Calculated properties

GLLB-SC gives Ba$_2$YTaF$_{12}$ (C222, orthorhombic) (uniaxial strain ε = +2% along [010]) a theoretical band gap of 8.20 eV.